DFT results

Ni3Al in Pm-3m, #221, randomly placed Ni vacancies, 12.0 per 100 lattice sites, i.e. 16% of the Ni sublattice, ferromagnetic initialization; PBEsol (remark: any ferromagnetism of this host is weak, and may not be real; a cell changed shape, which a film might not allow); mean size of an atom's magnetic moment 0.04 μB; largest size of an atom's magnetic moment 0.16 μB
CoAl in Pm-3m, randomly placed Al atoms on Co sites, 11.8 per 100 lattice sites, or 24% of the Co sites, begun with parallel moments; LDA on PBEsol geometries; mean size of an atom's magnetic moment 0.03 μB; largest size of an atom's magnetic moment 0.29 μB